{"formula": "tetragonal Ag4PtSc5", "sg": "P4/mmm, No. 123", "xc": "r2SCAN", "plasma frequency ωp [eV]": 4.86, "root-mean-square Fermi velocity [×10⁵ m/s]": 5.21, "resistivity–mean free path product (ρλ) [×10⁻¹⁶ Ω m²]": 11.3, "minimum plasma frequency [eV]": 4.19, "maximum Drude plasma frequency [eV]": 5.16, "ρλ product along the best axis [×10⁻¹⁶ Ω m²]": 10.1}
{"formula": "Cu2Zn5", "sg": "C2/c", "xc": "r2SCAN", "plasma frequency ωp [eV]": 8.34, "root-mean-square Fermi velocity [×10⁵ m/s]": 12.5, "resistivity–mean free path product (ρλ) [×10⁻¹⁶ Ω m²]": 9.23, "minimum plasma frequency [eV]": 7.89, "maximum Drude plasma frequency [eV]": 8.76, "ρλ product along the best axis [×10⁻¹⁶ Ω m²]": 8.41}
{"formula": "cubic Ag2CuPd", "sg": "F-43m, No. 216", "xc": "r2SCAN", "plasma frequency ωp [eV]": 7.01, "root-mean-square Fermi velocity [×10⁵ m/s]": 10.6, "resistivity–mean free path product (ρλ) [×10⁻¹⁶ Ω m²]": 10.8}
{"formula": "Sr4Pd3Sn", "sg": "Pmm2", "xc": "r2SCAN", "plasma frequency ωp [eV]": 2.75, "root-mean-square Fermi velocity [×10⁵ m/s]": 4.11, "resistivity–mean free path product (ρλ) [×10⁻¹⁶ Ω m²]": 29.4, "minimum plasma frequency [eV]": 1.54, "maximum Drude plasma frequency [eV]": 3.18, "ρλ product along the best axis [×10⁻¹⁶ Ω m²]": 22.0}
{"formula": "monoclinic NiLa2Ge2", "sg": "C2/m, No. 12", "xc": "r2SCAN", "plasma frequency ωp [eV]": 2.47, "root-mean-square Fermi velocity [×10⁵ m/s]": 2.80, "resistivity–mean free path product (ρλ) [×10⁻¹⁶ Ω m²]": 26.4, "minimum plasma frequency [eV]": 2.07, "maximum Drude plasma frequency [eV]": 2.90, "ρλ product along the best axis [×10⁻¹⁶ Ω m²]": 21.5}
{"formula": "HfTiSnC", "sg": "P-3m1", "xc": "r2SCAN", "plasma frequency ωp [eV]": 4.47, "root-mean-square Fermi velocity [×10⁵ m/s]": 4.88, "resistivity–mean free path product (ρλ) [×10⁻¹⁶ Ω m²]": 14.5, "minimum plasma frequency [eV]": 2.77, "maximum Drude plasma frequency [eV]": 5.11, "ρλ product along the best axis [×10⁻¹⁶ Ω m²]": 11.3}
{"formula": "hexagonal GaMnMoC", "sg": "P6_3mc, No. 186", "xc": "r2SCAN", "plasma frequency ωp [eV]": 2.97, "root-mean-square Fermi velocity [×10⁵ m/s]": 3.07, "resistivity–mean free path product (ρλ) [×10⁻¹⁶ Ω m²]": 19.5, "minimum plasma frequency [eV]": 2.27, "maximum Drude plasma frequency [eV]": 3.26, "ρλ product along the best axis [×10⁻¹⁶ Ω m²]": 16.8}
{"formula": "monoclinic AgZr2", "sg": "C2/m, No. 12", "xc": "r2SCAN", "plasma frequency ωp [eV]": 3.07, "root-mean-square Fermi velocity [×10⁵ m/s]": 3.14, "resistivity–mean free path product (ρλ) [×10⁻¹⁶ Ω m²]": 17.5, "minimum plasma frequency [eV]": 2.61, "maximum Drude plasma frequency [eV]": 3.33, "ρλ product along the best axis [×10⁻¹⁶ Ω m²]": 15.1}
{"formula": "tetragonal PdNb8Si2Sb4", "sg": "I-42m, No. 121", "xc": "r2SCAN", "plasma frequency ωp [eV]": 3.05, "root-mean-square Fermi velocity [×10⁵ m/s]": 3.61, "resistivity–mean free path product (ρλ) [×10⁻¹⁶ Ω m²]": 20.4, "minimum plasma frequency [eV]": 2.91, "maximum Drude plasma frequency [eV]": 3.12, "ρλ product along the best axis [×10⁻¹⁶ Ω m²]": 20.1}
{"formula": "orthorhombic AlNi5Y12", "sg": "Immm, No. 71", "xc": "r2SCAN", "plasma frequency ωp [eV]": 1.68, "root-mean-square Fermi velocity [×10⁵ m/s]": 1.70, "resistivity–mean free path product (ρλ) [×10⁻¹⁶ Ω m²]": 32.0, "minimum plasma frequency [eV]": 1.62, "maximum Drude plasma frequency [eV]": 1.78, "ρλ product along the best axis [×10⁻¹⁶ Ω m²]": 29.3}
{"formula": "BaScMgSn2", "sg": "I-4m2", "xc": "r2SCAN", "plasma frequency ωp [eV]": 2.37, "root-mean-square Fermi velocity [×10⁵ m/s]": 3.08, "resistivity–mean free path product (ρλ) [×10⁻¹⁶ Ω m²]": 28.9, "minimum plasma frequency [eV]": 1.79, "maximum Drude plasma frequency [eV]": 3.22, "ρλ product along the best axis [×10⁻¹⁶ Ω m²]": 16.8}
{"formula": "cubic Ga4Ni4Sr3", "sg": "I-43m, No. 217", "xc": "r2SCAN", "plasma frequency ωp [eV]": 2.55, "root-mean-square Fermi velocity [×10⁵ m/s]": 3.27, "resistivity–mean free path product (ρλ) [×10⁻¹⁶ Ω m²]": 25.7}
{"formula": "monoclinic PdCoV", "sg": "C2/m, No. 12", "xc": "r2SCAN", "plasma frequency ωp [eV]": 2.47, "root-mean-square Fermi velocity [×10⁵ m/s]": 2.46, "resistivity–mean free path product (ρλ) [×10⁻¹⁶ Ω m²]": 21.9, "minimum plasma frequency [eV]": 1.74, "maximum Drude plasma frequency [eV]": 3.13, "ρλ product along the best axis [×10⁻¹⁶ Ω m²]": 13.1}
{"formula": "orthorhombic NbHfSi", "sg": "Pnma, No. 62", "xc": "r2SCAN", "plasma frequency ωp [eV]": 3.18, "root-mean-square Fermi velocity [×10⁵ m/s]": 3.58, "resistivity–mean free path product (ρλ) [×10⁻¹⁶ Ω m²]": 18.8, "minimum plasma frequency [eV]": 2.81, "maximum Drude plasma frequency [eV]": 3.80, "ρλ product along the best axis [×10⁻¹⁶ Ω m²]": 13.3}
{"formula": "rhombohedral Al3Ag2", "sg": "R-3m, No. 166", "xc": "r2SCAN", "plasma frequency ωp [eV]": 6.69, "root-mean-square Fermi velocity [×10⁵ m/s]": 9.93, "resistivity–mean free path product (ρλ) [×10⁻¹⁶ Ω m²]": 11.9, "minimum plasma frequency [eV]": 5.26, "maximum Drude plasma frequency [eV]": 7.30, "ρλ product along the best axis [×10⁻¹⁶ Ω m²]": 10.3}
{"formula": "monoclinic Sn4In2Sr3", "sg": "C2/m, No. 12", "xc": "r2SCAN", "plasma frequency ωp [eV]": 1.58, "root-mean-square Fermi velocity [×10⁵ m/s]": 4.63, "resistivity–mean free path product (ρλ) [×10⁻¹⁶ Ω m²]": 101, "minimum plasma frequency [eV]": 0.79, "maximum Drude plasma frequency [eV]": 2.29, "ρλ product along the best axis [×10⁻¹⁶ Ω m²]": 56.7}
{"formula": "orthorhombic Ga5Pd4Ca2", "sg": "Fmmm, No. 69", "xc": "r2SCAN", "plasma frequency ωp [eV]": 4.30, "root-mean-square Fermi velocity [×10⁵ m/s]": 5.75, "resistivity–mean free path product (ρλ) [×10⁻¹⁶ Ω m²]": 16.5, "minimum plasma frequency [eV]": 3.79, "maximum Drude plasma frequency [eV]": 4.58, "ρλ product along the best axis [×10⁻¹⁶ Ω m²]": 15.0}
{"formula": "rhombohedral Cu3Ni", "sg": "R-3m, No. 166", "xc": "r2SCAN", "plasma frequency ωp [eV]": 6.48, "root-mean-square Fermi velocity [×10⁵ m/s]": 6.17, "resistivity–mean free path product (ρλ) [×10⁻¹⁶ Ω m²]": 7.41, "minimum plasma frequency [eV]": 6.44, "maximum Drude plasma frequency [eV]": 6.56, "ρλ product along the best axis [×10⁻¹⁶ Ω m²]": 6.49}
{"formula": "cubic Rh6La4O19", "sg": "I23, No. 197", "xc": "r2SCAN", "plasma frequency ωp [eV]": 0.43, "root-mean-square Fermi velocity [×10⁵ m/s]": 0.65, "resistivity–mean free path product (ρλ) [×10⁻¹⁶ Ω m²]": 193, "current spin polarisation P [%]": -98}
{"formula": "monoclinic GaPdBa", "sg": "C2/m, No. 12", "xc": "r2SCAN", "plasma frequency ωp [eV]": 3.48, "root-mean-square Fermi velocity [×10⁵ m/s]": 4.91, "resistivity–mean free path product (ρλ) [×10⁻¹⁶ Ω m²]": 21.8, "minimum plasma frequency [eV]": 2.20, "maximum Drude plasma frequency [eV]": 4.79, "ρλ product along the best axis [×10⁻¹⁶ Ω m²]": 13.1}
{"formula": "Ag2CdIn2", "sg": "C2/m", "xc": "r2SCAN", "plasma frequency ωp [eV]": 6.29, "root-mean-square Fermi velocity [×10⁵ m/s]": 11.9, "resistivity–mean free path product (ρλ) [×10⁻¹⁶ Ω m²]": 15.0, "minimum plasma frequency [eV]": 6.11, "maximum Drude plasma frequency [eV]": 6.39, "ρλ product along the best axis [×10⁻¹⁶ Ω m²]": 14.7}
{"formula": "tetragonal Au5SrBa4", "sg": "P4/mmm, No. 123", "xc": "r2SCAN", "plasma frequency ωp [eV]": 4.49, "root-mean-square Fermi velocity [×10⁵ m/s]": 5.50, "resistivity–mean free path product (ρλ) [×10⁻¹⁶ Ω m²]": 14.5, "minimum plasma frequency [eV]": 4.31, "maximum Drude plasma frequency [eV]": 4.58, "ρλ product along the best axis [×10⁻¹⁶ Ω m²]": 13.4}
{"formula": "orthorhombic Ni2CoFe", "sg": "Cmmm, No. 65", "xc": "r2SCAN", "plasma frequency ωp [eV]": 6.98, "root-mean-square Fermi velocity [×10⁵ m/s]": 5.46, "resistivity–mean free path product (ρλ) [×10⁻¹⁶ Ω m²]": 7.81, "minimum plasma frequency [eV]": 6.73, "maximum Drude plasma frequency [eV]": 7.36, "ρλ product along the best axis [×10⁻¹⁶ Ω m²]": 6.66}
{"formula": "Yb4Bi3", "sg": "I-43d", "xc": "r²SCAN+rVV10", "plasma frequency ωp [eV]": 1.04, "root-mean-square Fermi velocity [×10⁵ m/s]": 0.73, "resistivity–mean free path product (ρλ) [×10⁻¹⁶ Ω m²]": 63.5, "current spin polarisation P [%]": 33}
{"formula": "tetragonal Al2ZnAu7", "sg": "I4/mmm, No. 139", "xc": "r2SCAN", "plasma frequency ωp [eV]": 7.29, "root-mean-square Fermi velocity [×10⁵ m/s]": 11.2, "resistivity–mean free path product (ρλ) [×10⁻¹⁶ Ω m²]": 10.6, "minimum plasma frequency [eV]": 6.71, "maximum Drude plasma frequency [eV]": 7.57, "ρλ product along the best axis [×10⁻¹⁶ Ω m²]": 9.95}
{"formula": "cubic InRhNiNb", "sg": "F-43m, No. 216", "xc": "r2SCAN", "plasma frequency ωp [eV]": 2.47, "root-mean-square Fermi velocity [×10⁵ m/s]": 2.18, "resistivity–mean free path product (ρλ) [×10⁻¹⁶ Ω m²]": 18.6, "current spin polarisation P [%]": -69}
{"formula": "orthorhombic SnInAgZr", "sg": "Pmmm, No. 47", "xc": "r2SCAN", "plasma frequency ωp [eV]": 5.00, "root-mean-square Fermi velocity [×10⁵ m/s]": 7.56, "resistivity–mean free path product (ρλ) [×10⁻¹⁶ Ω m²]": 16.1, "minimum plasma frequency [eV]": 4.50, "maximum Drude plasma frequency [eV]": 5.79, "ρλ product along the best axis [×10⁻¹⁶ Ω m²]": 12.8}
{"formula": "orthorhombic Au4Ba3", "sg": "Immm, No. 71", "xc": "r2SCAN", "plasma frequency ωp [eV]": 3.35, "root-mean-square Fermi velocity [×10⁵ m/s]": 4.50, "resistivity–mean free path product (ρλ) [×10⁻¹⁶ Ω m²]": 22.7, "minimum plasma frequency [eV]": 3.12, "maximum Drude plasma frequency [eV]": 3.72, "ρλ product along the best axis [×10⁻¹⁶ Ω m²]": 19.4}
{"formula": "Sc4MgRu3", "sg": "P4/mmm", "xc": "r2SCAN", "plasma frequency ωp [eV]": 3.77, "root-mean-square Fermi velocity [×10⁵ m/s]": 4.38, "resistivity–mean free path product (ρλ) [×10⁻¹⁶ Ω m²]": 16.5, "minimum plasma frequency [eV]": 3.29, "maximum Drude plasma frequency [eV]": 4.58, "ρλ product along the best axis [×10⁻¹⁶ Ω m²]": 11.8}
{"formula": "tetragonal Co3Fe4", "sg": "I4/mmm, No. 139", "xc": "r2SCAN", "plasma frequency ωp [eV]": 6.59, "root-mean-square Fermi velocity [×10⁵ m/s]": 7.29, "resistivity–mean free path product (ρλ) [×10⁻¹⁶ Ω m²]": 10.6, "minimum plasma frequency [eV]": 6.38, "maximum Drude plasma frequency [eV]": 6.69, "ρλ product along the best axis [×10⁻¹⁶ Ω m²]": 9.75}
{"formula": "BaPd2In2Ga", "sg": "P4/mmm", "xc": "r2SCAN", "plasma frequency ωp [eV]": 4.15, "root-mean-square Fermi velocity [×10⁵ m/s]": 6.68, "resistivity–mean free path product (ρλ) [×10⁻¹⁶ Ω m²]": 20.7, "minimum plasma frequency [eV]": 2.67, "maximum Drude plasma frequency [eV]": 4.72, "ρλ product along the best axis [×10⁻¹⁶ Ω m²]": 15.9}
{"formula": "tetragonal Zn2Pt9Mn", "sg": "P4/mmm, No. 123", "xc": "r2SCAN", "plasma frequency ωp [eV]": 5.13, "root-mean-square Fermi velocity [×10⁵ m/s]": 4.35, "resistivity–mean free path product (ρλ) [×10⁻¹⁶ Ω m²]": 8.97, "minimum plasma frequency [eV]": 4.58, "maximum Drude plasma frequency [eV]": 5.39, "ρλ product along the best axis [×10⁻¹⁶ Ω m²]": 8.23}